Simulation summary

When the recoil ejection of O from the surface of Ru(0001), with a quarter layer of O in hcp hollows (2×2) (kick 25° from the outward normal at a random open azimuth to the O atom, which has 3 O-Ru bonds to the surface and is outermost, 1.01 nm² cell at 0 K) is calculated with r2SCAN molecular dynamics (remark: not checked against measurements), the estimated outward kinetic energy of the ejected O atom after a recoil of 7.612 eV is 0.14 eV, the estimated outward kinetic energy of the ejected O atom after a recoil of 8.12 eV is 0.58 eV and the estimated outward kinetic energy of the ejected O atom after a recoil of 9.565 eV is 1.78 eV.
When an O atom (bonded to 2 In and 1 Ga; 3.82 Å from the defect) at an O vacancy holding two H (charge +2; as one H on metal and a hydroxyl; the missing O was bonded to 2 In and 2 Ga; nearest metals Ga at 1.8 Å, Ga at 1.9 Å, In at 2.7 Å, In at 3.2 Å and Ga at 3.5 Å) in a-In-Ga-O (cation ratio In:Ga = 2:1) is calculated with LAK on r2SCAN geometries (remark: such values missed their lab check; a learned potential made the glass; includes a lasting rearrangement of the glass), the ¹⁷O QCC (C_Q) is 3.28 MHz.
We ran r2SCAN with semicore states on an O atom (bonded to 3 In at 2.05 to 2.16 Å) in a-In-Zn-O (cation ratio In:Zn = 2:1) (melt-quench model no. 8, without defects) (remark: such values missed their lab check; a learned potential made the glass) and found that its ¹⁷O QCC (C_Q) is 6.02 MHz.
We ran HSE06-D3(BJ)//r2SCAN+rVV10 on the etch step (*NH)2(*O)SiF + HF(g) → (*NH)(*O)SiF2 + *NH2 (HF breaking the Si-N back bond) on amorphous Si2N2O surface bearing 1.7 NH2 groups, 3.4 OH groups and 3.4 NH groups per square nanometer (Si site with initial bond lengths Si–F 1.59 Å, Si–O 1.64 Å, Si–N 1.69 and 1.71 Å, 1.71 Å bond cleaved, 1.18 nm² cell) (remark: not checked against measurements; one patch of a glass that a learned potential made; one site of one small amorphous model; the surface is metastable, as it has a lower form) and found that its pre-reaction adsorption energy (negative = favorable) is -0.91 eV.
We ran HISS on a silicon antisite on the nitrogen site paired with a hydrogen interstitial in beta-Si3N4 (N site, CN = 3 (Si), d_avg = 1.73 Å, M = 0 μB (q = +2), 1 μB (q = +1), metastable at q = +1) (remark: one charge is never the lowest (negative U); the pair isn't bound at some charges; such values missed their lab check) and found that its emission linewidth at 0 K for electron capture by the +2 charge state is 0.54 eV and its PL band width W(0 K) for hole capture by the +1 state is 0.63 eV.
We ran r2SCAN+rVV10//rev-vdW-DF2 on the reaction Ir(acac)(CO)2* + O* → Ir(CO)2* + CH3C(O)2CHC(CH3)O* on Ir(111) precovered with 5.0 O per nm² (1.61 nm² cell, acac: acetylacetonate) (remark: the same calculation in rev-vdW-DF2 missed its lab check on clean surfaces' barriers; the barrier may be too high, as the path starts above the reactants' lowest state; the clean surface's value is doubtful; only an estimate, as no saddle converged; the clean surface's cell may differ in width; it binds differently on the clean surface) and found that its transition-state destabilization relative to the clean surface, both energies referenced to the gas (positive = less stable) is 0.48 eV.
When tungsten-site molybdenum paired with a hydrogen interstitial in 2H-WSe2 (2H structure with measured lattice constants, Cs-symmetric defect in charge state +1) is calculated with RPBE, the mean separation of the defect's hydrogen atom from 3 neighbouring tungsten atoms is 1.915 angstrom.
We ran ωB97X-D3(BJ) on the reactant complex of the gas-phase protolysis Al(NH2)2F + NH3 → Al(NH2)3 + HF (singlet) and found that its separation of the hydrogen and fluorine atoms between which the reaction forms a bond is 2.68 angstrom and its Mayer bond order of the H–F bond formed in the reaction is 0.00.
We ran HSE06 on a vacant oxygen site in cubic Sc2O3 (total magnetic moment 0 μB for q = 0 and 1 μB for q = -1) and found that its acceptor ionization energy (0/-) is 5.45 eV and its Ec − ε(0/-) is 0.25 eV.
When a neutral Pb atom on Si's site in H-terminated Si(001)-(2×1) under −1.5% in-plane strain (surface cell area 2.29 nm²) is calculated with RPBE//r2SCAN+rVV10 (remark: r2SCAN+rVV10 missed its lab check), the E_seg, 9th → 6th layer (negative if favorable) is -0.02 eV.
We ran PBEsol on atomic Pd on a single SnS2 sheet (1T polytype, isolated adatom) (remark: the same calculation in r2SCAN+rVV10 missed its lab check on metal adatoms) and found that its adsorption energy referenced to the isolated gas-phase atom (negative if bound) is -3.879 eV.
When a Ga atom (bonded to 4 O; 3.66 Å from the defect) at an O vacancy holding two H (charge +2; as one H on metal and a hydroxyl; the missing O was bonded to 1 In and 2 Zn; nearest metals Zn at 1.9 Å, Zn at 2.0 Å, In at 2.1 Å, In at 3.3 Å and Ga at 3.4 Å) in amorphous In-Ga-Zn oxide (In:Ga:Zn = 3:1:2) is calculated with HSE06 on r2SCAN geometries (remark: such values missed their lab check; a learned potential made the glass), the ⁷¹Ga NMR quadrupolar coupling parameter C_Q is -10.3 MHz.
When the third transition state in the aqueous cleavage of the Si-Ge bond of SiH(OH)2-GeH3 (a cluster model of SiGe) by NH2O⁻ (3 further explicit waters, etchant at 1 mol/L, associative path; at this point: H transfer) is calculated with ωB97M-V/SMD//B3LYP-D4, the partial charge on the central Si from IAO population analysis is 1.63 e and the IAO partial charge of the leaving germanium atom is -0.10 e.
When Br in place of one Si atom in the top plane of the Si/Ti-terminated TiSi(210) surface (axes b < c < a, Br relaxes off the site) is calculated with BEEF-vdW on rescaled rev-vdW-DF2 geometries (remark: the same calculation in rev-vdW-DF2 missed its lab check on pure metals), the formation energy of substitutional Br on the Si site relative to HBr(g) − 1/2 H2(g) and Si(s) is -0.49 eV and the segregation energy E_seg with respect to the same type of site at a depth of 5.0 Å (negative if this site is favoured) is -3.88 eV.
We ran r2SCAN on an In atom (bonded to 5 O; 3.20 Å from the defect) at an O vacancy (charge +2; the missing O was bonded to 2 In and 1 Zn; nearest metals Zn at 1.9 Å, In at 1.9 Å, In at 2.3 Å, In at 3.1 Å and In at 3.2 Å) in In-Ga-Zn oxide (amorphous, 4:1:1 metal atomic ratio) (remark: such values missed their lab check, which had only other elements; a learned potential made the glass) and found that its QCC C_Q for In-115 is -227 MHz and its electric field gradient asymmetry parameter is 0.68.
When the reaction Ni(CH2CHCH2)Cp(g) + 4 N2H4(g) → Ni(s) + 8 HCN(g) + 9 H2(g) is calculated with ωB97M(2) with measured sublimation enthalpies (remark: the same calculation in ωB97M-V missed its lab check), the ΔrH(298 K) is 6.12 eV.
When the recoil ejection of MoCl from the surface of (110) surface of molybdenum, initially bare, with 7.2 chlorine atoms added per square nanometer (10.42 eV outward recoil normal to the surface applied to all of MoCl including shared ligands, one trajectory, 10 Mo-Mo, 1 Mo-Cl, 2 Cl-Mo bonds to the surface, Mo 1.90 Å below the highest atom, A = 0.84 nm², T = 0 K) is calculated with r2SCAN molecular dynamics, the backward pull on the MoCl unit 148.44 fs into the trajectory is 1.35 eV/Å, the backward pull on the MoCl unit 197.56 fs into the trajectory is 0.63 eV/Å and the backward pull on the MoCl unit 255.61 fs into the trajectory is 0.32 eV/Å.
We ran ωB97M-V/SMD//B3LYP-D4 on the oxidation of the Si-C bond of Si(OSiH3)2(OH)-CH3, a molecular model of low-k SiOCH, by H2O2 with added F⁻ ion in aqueous solution (multi-step oxidation pathway, 3 extra explicit waters, 1 mol L⁻¹ pre-associated etchant) (remark: this method missed its lab check; in ωB97M-V/SMD it lies below a neighboring minimum, so is no barrier from that side) and found that its activation free energy ΔG‡ from the isolated reactants to TS1 at 25 °C (H transfer with formation of the Si-O bond) is 70.2 kJ/mol.
When the ligand transfer F* + HBr → Br* + HF, which hands Br to a top In atom (originally bonded to 3 O and 3 F) on fluorinated bixbyite In2O3(111), with 3.4 F per nm² (1.78 nm² cell) is calculated with transition-state theory on HSE06-D3(BJ)//r2SCAN+rVV10 (remark: r2SCAN+rVV10 missed its lab check on barriers; a barrierless path may exist), the log10 of the rate per vacant site in s⁻¹ for barrier crossing from the gas phase, 1 Torr and 150 °C is 0.6, the log10 of the rate per vacant site in s⁻¹ for barrier crossing from the gas phase, 1 Torr and 250 °C is 0.9 and the log10 of the rate per vacant site in s⁻¹ for barrier crossing from the gas phase, 1 Torr and 350 °C is 1.1.
When Ge on Si's site near the interface of pseudomorphic Si0.5Ge0.5 on Si(001) (2.0 Å into the Si from interface 1, at a site bonded to 4 Si, Fermi level at the VBM of Si0.5Ge0.5, against Ge and Si) is calculated with HISS (remark: one site in one model; not checked against measurements), the formation energy of the 0 charge state is 0.01 eV.
We ran r2SCAN+rVV10 on Nb(110) slab, initially bare, with F surface coverage of 19.6 atoms per square nanometre (surface unit cell of 0.92 nm²) (remark: a rebuilt layer, which a real surface needn't reach) and found that its mean net atomic charge (Bader) before modification, surface Nb that gains 3 added F neighbors is -0.10 e, its mean net atomic charge (Bader) after modification, surface Nb with 3 added F neighbors is 0.72 e, its mean Nb–Nb back-bond length before modification, for back bonds that stay intact, surface Nb bonded to 3 of the added F is 2.826 angstrom and its mean interatomic distance along intact Nb–Nb back bonds in the modified surface, for surface Nb binding 3 added F is 2.859 angstrom.
When oxygen-site fluorine paired with a vacant gallium site in β-Ga2O3 in C2/m (Ga site with 4 O neighbours at a mean 1.84 Å and O site with 3 Ga neighbours at a mean 1.91 Å, magnetic moment 1 μ_B at q = -1 and 0 μ_B at q = -2, metastable configuration at q = -2) is calculated with HSE06 (remark: the host also self-traps holes; such values missed their lab check), the PL band width W(0 K) for hole capture by the -2 state is 0.54 eV.
When an O atom (bonded to 3 In at 2.07 to 2.14 Å) in a-In-Zn-O (cation ratio In:Zn = 5:1) (melt-quench model no. 4, without defects) is calculated with LAK on r2SCAN geometries (remark: such values missed their lab check; a learned potential made the glass), the ¹⁷O QCC (C_Q) is 4.87 MHz.
When an O atom (bonded to 1 Ga and 2 Zn; 3.96 Å from the defect) at an O vacancy (charge +2; the missing O was bonded to 4 Zn; nearest metals Zn at 2.1 Å, Zn at 2.4 Å, Zn at 2.6 Å, Zn at 3.0 Å and Ga at 3.2 Å) in a-Ga-Zn-O (cation ratio Ga:Zn = 1:5) is calculated with LAK on r2SCAN geometries (remark: such values missed their lab check; a learned potential made the glass; includes a lasting rearrangement of the glass), the ¹⁷O QCC (C_Q) is 3.11 MHz.
When silicon-site rhenium in low quartz (SiO2) (charge +1, spin 1, about C2 symmetry, nucleus: O with 1 Si at 1.66 Å and 1 Re at 1.83 Å, 1.83 Å from the atom with the most spin, mean of 2 alike) is calculated with HSE06, the l = 1 component of the spin population in the atom's PAW sphere is 0.107 electrons.
When the vapor-phase ligand metathesis of RhCl3 with SiH(CH3)3 giving RhHCl2 and SiCl(CH3)3 is calculated with ωB97X-D3(BJ) (remark: a ground state's spin is unsure), the entropy of activation at 298 K and 1 bar relative to the separated reactants on the triplet path is -160.3 J/(mol K) and the vibrational zero-point energy of the triplet transition state relative to that of the isolated reactants is 2.6 kJ/mol.
We ran HSE06 on nitrogen-site carbon paired with aluminum-site yttrium in wurtzite AlN in P63mc (ground-state configuration in each charge state) (remark: the pair may not be bound; not checked against measurements) and found that its ε(0/-1) − E_VBM at ΔV/V = -1.5% (hydrostatic) is 2.475 eV, its ε(0/-1) − E_VBM at ΔV/V = +1.5% (hydrostatic) is 2.446 eV, its defect level E(0/-1) − Ev, (001) biaxial strain of -2% is 2.737 eV, its defect level E(0/-1) − Ev, (001) biaxial strain of +2% is 2.201 eV, its (0/-1) charge transition level above the VBM at -1% strain under uniaxial stress along [100], most favorable defect orientation is 2.512 eV and its (0/-1) charge transition level above the VBM at +1% strain under uniaxial stress along [100], most favorable defect orientation is 2.412 eV.
We ran r2SCAN on Rh in Fm-3m (in shear on (110) along [1-10], other stresses relaxed) (remark: run without spin, though a magnetic state lies lower at the highest stress) and found that its ε⊥ (normal to the slip plane) at shear strain γ = 1.4% is 0.0 %, its ε⊥ (normal to the slip plane) at shear strain γ = 3.5% is 0.0 %, its ε⊥ (normal to the slip plane) at shear strain γ = 7% is 0.0 %, its ε⊥ (normal to the slip plane) at shear strain γ = 10.5% is 0.0 % and its ε⊥ (normal to the slip plane) at shear strain γ = 14% is -0.1 %.
When molybdenum-site gold in Mo1 N1 in Pnma is calculated with r2SCAN, the Au Bader charge is 0.32 e, the μ(Au) is 0 μ_B, the Ω_rel is 5.6 Å^3, the nearest Au–N separation is 2.32 angstrom and the nearest Au–Mo separation is 2.76 angstrom.
When CH3CHO adsorbed on Pt(111) is calculated with detailed balance with unit sticking on r2SCAN+rVV10//rev-vdW-DF2 (remark: the same calculation in rev-vdW-DF2 missed its lab check on binding energies), the lg(k_des/s⁻¹) at T = 200 °C is 8.9, the lg(k_des/s⁻¹) at T = 300 °C is 10.4 and the lg(k_des/s⁻¹) at T = 400 °C is 11.5.
When Ti(CH3)Cl3 adsorbed on Al-terminated Al3Ti(110) precovered with 5.7 C2H5 per nm² (1.4 nm² cell) is calculated with optB88-vdW//rev-vdW-DF2 (remark: the same calculation in rev-vdW-DF2 missed its lab check on clean surfaces; an adsorbed state may be short-lived), the adsorption energy E_ads (negative = bound) is -0.52 eV.
When SiH3N(CH3)2* → SiH2N(CH3)2* + H* on Ni/Si-terminated NiSi(111) with 2.6 preadsorbed PF3 per nm² (1.16 nm² surface supercell) is calculated with harmonic transition-state theory on optB88-vdW//rev-vdW-DF2 (remark: the same calculation in rev-vdW-DF2 missed its lab check on clean surfaces' barriers; the saddle has no imaginary mode on a rigid slab; the layer rearranges into a higher form than its reference, and a lower one may exist; may be too fast, as any rise to the separated fragments isn't counted), the base-10 logarithm of the reaction probability per incident gas molecule at 300 °C, if not blocked by the layer is -0.6.